Simulation summary

hexagonal gallium(II) telluride; r2SCAN + SOC; valence spin splitting: 0.00 meV; valence spin splitting coefficient α: 0.00 eV Å; conduction spin splitting: 0.00 meV; conduction spin splitting coefficient α: 0.00 eV Å